Computed values

When the reaction C2H5S2* → C2H4S + S* + H* at a full inhibitor layer of 1,2-ethanedithiol (bound by ethanedithiol → C2H5S2* + ½ H2; 3.4 per nm²) on bare TiN(100) (1.78 nm² cell) is calculated with r2SCAN+rVV10, the length of the new H-N bond in the product is 1.06 Å.